BiNaSe2 (space group R-3m), (21-34) surface
functional: r2SCAN+rVV10
surface energy: 0.49 J/m²